Computed values

According to r²SCAN, the (Ga_Sb + H_i) complex in zinc-blende GaSb (F-43m, #216) (in the q = -1 charge state) (remark: such values missed their lab check, which had only other elements; one k-point can split like atoms by about 0.3 eV) has an initial-state Sb 3d BE shift vs. the perfect crystal (avg. of 3 atoms, 4.7 Å from defect center) of -0.28 eV.